| crystal | symmetry | case | theory | result |
|---|---|---|---|---|
| MoFeIr2 | P4/mmm, no. 123 | - | WC | electronic density of states near the Fermi level (within about 0.4 eV) 0.847 states/eV per atom |
| NiPtAl4 | P4/mmm, no. 123 | 1 + 1 superlattice | HSEsol | electronic density of states near the Fermi level (within about 0.4 eV) 0.331 states/eV per atom |
| Ti4Zn2ON | C2/m, no. 12 | 2 + 2 superlattice | r2SCAN | electronic density of states near the Fermi level (within about 0.4 eV) 0.580 states/eV per atom |
| Pd4Ag2ZnHg | Pmmm, no. 47 | 3 + 3 superlattice | r2SCAN | electronic density of states near the Fermi level (within about 0.4 eV) 0.231 states/eV per atom |
| Nb2Ta2AlGa | P-3m1, no. 164 | 2 + 2 superlattice | r2SCAN | electronic density of states near the Fermi level (within about 0.4 eV) 0.672 states/eV per atom |
| Fe3Co3Ni2 | P2/c, no. 13 | 2 + 2 superlattice | LDA | electronic density of states near the Fermi level (within about 0.4 eV) 1.380 states/eV per atom; spin polarization around the Fermi energy -17.44 %; highest spin moment of any atom 2.327 μB |
| Pd2AlCu | P4/mmm | 1 + 1 superlattice | LDA (VWN) | electronic density of states near the Fermi level (within about 0.4 eV) 0.210 states/eV per atom |
| ZrCrV4C2 | C2/m, no. 12 | 2 + 2 superlattice | AM05 | electronic density of states near the Fermi level (within about 0.4 eV) 0.715 states/eV per atom |